Simulation summary

When IrMn8 [I4/mmm] (on the lattice of IrNi8) is calculated with AM05, the density of states within about 0.2 eV of the Fermi energy is 1.515 states/eV per atom.
We ran r2SCAN meta-GGA on U3Si [Pm-3m] and found that its density of states within about 0.2 eV of the Fermi energy is 1.722 states/eV per atom, its ⟨v_F⟩ is 2.266 10⁵ m/s and its ΔE relative to Fmmm is 28.83 meV atom⁻¹.
We ran HSE06 hybrid DFT on CaLaCu2Pb2 [P-3m1] and found that its density of states within about 0.2 eV of the Fermi energy is 0.360 states/eV per atom.
We ran LDA+SOC on NiCoRu4Ta2 [P4/mmm, No. 123] (-3% axial strain in the [001] direction) and found that its density of states within about 0.2 eV of the Fermi energy is 1.082 states/eV per atom.
When Cu2Te [P4/nmm, No. 129] is calculated with r²SCAN+D3(BJ), the density of states within about 0.2 eV of the Fermi energy is 0.227 states/eV per atom and the ΔE relative to C2/m is 83.86 meV atom⁻¹.
When GaMnNb [P63/mmc, No. 194] is calculated with DFT-LDA, the density of states within about 0.2 eV of the Fermi energy is 0.787 states/eV per atom, the Voigt–Reuss–Hill shear modulus is 74.86 GPa, the Hill-averaged Young's modulus is 197.7 GPa, the elastic tensor component C11 is 305.5 GPa, the elastic tensor component C12 is 147.9 GPa and the elastic tensor component C13 is 103.4 GPa.
When RuCr7 [I4/mmm, No. 139] is calculated with optB86b-vdW+SOC (remark: doubtful: a missing or small moment may come from starting with too little spin, or none), the density of states within about 0.2 eV of the Fermi energy is 1.337 states/eV per atom and the maximum local spin moment is 0.001 Bohr magnetons.
When Zn2Rh4HfMg [P4/mmm, No. 123] is calculated with LAK, the density of states within about 0.2 eV of the Fermi energy is 0.313 states/eV per atom.
When CuRhFe [P4/nmm, No. 129] (at the lattice parameters of FeRhPd) is calculated with SCAN+rVV10, the density of states within about 0.2 eV of the Fermi energy is 0.949 states/eV per atom, the spin polarization P close to the Fermi level is -22.76 % and the maximum local spin moment is 3.135 Bohr magnetons.
When NbWPtCu [Pmm2] is calculated with DFT (PBEsol), the density of states within about 0.2 eV of the Fermi energy is 0.699 states/eV per atom and the ⟨v_F⟩ is 3.835 10⁵ m/s.
When CdZr2N [Cmcm, No. 63] (at the lattice parameters of Zr2ZnN) is calculated with rev-vdW-DF2, the density of states within about 0.2 eV of the Fermi energy is 0.487 states/eV per atom.
We ran DFT-LDA on Al2NiCo [I4/mmm, No. 139] and found that its density of states within about 0.2 eV of the Fermi energy is 0.671 states/eV per atom.
We ran DFT (PBEsol) on In2Sb7 [P-31m, No. 162] (remark: doubtful) and found that its density of states within about 0.2 eV of the Fermi energy is 0.564 states/eV per atom.
When SnNi2Pd [P4/mmm, No. 123] is calculated with PBEsol+SOC, the density of states within about 0.2 eV of the Fermi energy is 0.593 states/eV per atom.
When RuAlTi2N4 [P-6m2, No. 187] is calculated with MS-PBEl, the density of states within about 0.2 eV of the Fermi energy is 0.342 states/eV per atom.
When AlSmH6 [R-3m, No. 166] is calculated with TASK, the density of states within about 0.2 eV of the Fermi energy is 0.559 states/eV per atom, the spin polarization P close to the Fermi level is 100 % and the maximum local spin moment is 5.043 Bohr magnetons.
When In2Ag3 [Fddd, No. 70] is calculated with r2SCAN meta-GGA (remark: doubtful: the k-mesh, or the interpolation on it, may be too coarse), the density of states within about 0.2 eV of the Fermi energy is 0.286 states/eV per atom.
We ran r²SCAN+rVV10 on Sn2NiCo [P21/m, No. 11] and found that its density of states within about 0.2 eV of the Fermi energy is 0.588 states/eV per atom.
When Cd2Au2ScY [P4/mmm, No. 123] is calculated with r2SCAN meta-GGA, the density of states within about 0.2 eV of the Fermi energy is 0.430 states/eV per atom.
We ran DFT (PBEsol) on Ag3Cu2Sc3 [P-62m, No. 189] and found that its density of states within about 0.2 eV of the Fermi energy is 0.641 states/eV per atom, its Voigt–Reuss–Hill shear modulus is 39.43 GPa, its Hill-averaged Young's modulus is 104.1 GPa, its elastic tensor component C11 is 165.1 GPa, its elastic tensor component C12 is 71.69 GPa and its elastic tensor component C13 is 73.06 GPa.
When MoZr2Ge2 [P4/mbm, No. 127] is calculated with r2SCAN meta-GGA, the density of states within about 0.2 eV of the Fermi energy is 0.307 states/eV per atom, the elastic tensor component C13 is 99.41 GPa, the elastic tensor component C33 is 248.2 GPa, the elastic tensor component C44 is 121.2 GPa, the Voigt–Reuss–Hill shear modulus is 71.44 GPa and the Hill-averaged Young's modulus is 186.8 GPa.
We ran DFT (PBEsol) on GaAlNiY [Cmc21, No. 36] and found that its density of states within about 0.2 eV of the Fermi energy is 0.434 states/eV per atom, its Voigt–Reuss–Hill shear modulus is 56.65 GPa, its Hill-averaged Young's modulus is 142.9 GPa, its Poisson's ratio from the Hill-averaged bulk and shear moduli is 0.261, its longitudinal acoustic velocity (polycrystalline average) is 5.421 km/s and its aggregate shear-wave velocity V_S is 3.083 km/s.
When PdKF3 [Pm-3m, No. 221] is calculated with r2SCAN meta-GGA, the density of states within about 0.2 eV of the Fermi energy is 0.259 states/eV per atom.
When SnZn2PbSe4 [Pmmm, No. 47] (at the lattice parameters of PbZn2SnS4) is calculated with HSE06 hybrid DFT, the density of states within about 0.2 eV of the Fermi energy is 0.142 states/eV per atom.
When Cd4Sr3Si2 [C2/m, No. 12] is calculated with optB88-vdW, the density of states within about 0.2 eV of the Fermi energy is 0.368 states/eV per atom.
When SnGe [C2/m] (-1.6% biaxial strain in the (001) plane) is calculated with r2SCAN meta-GGA, the density of states within about 0.2 eV of the Fermi energy is 0.015 states/eV per atom, the strain energy is 5.468 meV atom⁻¹ and the avg. in-plane stress (+ = tension) is -1.819 GPa.
We ran MS0 on SnPd2SrP [I4mm, No. 107] (at the lattice parameters of SrPd2GeP) and found that its density of states within about 0.2 eV of the Fermi energy is 0.376 states/eV per atom.
When FeB-type TiB ((010) biaxial strain, ε = +2.4%) is calculated with DFT-LDA, the density of states within about 0.2 eV of the Fermi energy is 0.551 states/eV per atom.
We ran rVV10 on NbCs2Br2I4 [I4/mmm, No. 139] and found that its density of states within about 0.2 eV of the Fermi energy is 1.133 states/eV per atom.
We ran PBEsol+SOC on Hf4BP3 [Pm-3m] (at 3 GPa) and found that its density of states within about 0.2 eV of the Fermi energy is 0.364 states/eV per atom.
We ran MS0 on TaK2Br6 [Fm-3m, No. 225] (-1.2% axial strain in the [110] direction) and found that its density of states within about 0.2 eV of the Fermi energy is 0.982 states/eV per atom.
We ran DFT (PBEsol) on Hg3Pt3La2 [Amm2, No. 38] (-2.4% biaxial strain parallel to (001), zero out-of-plane strain) and found that its density of states within about 0.2 eV of the Fermi energy is 0.518 states/eV per atom, its strain energy is 19.43 meV atom⁻¹ and its avg. in-plane stress (+ = tension) is -6.234 GPa.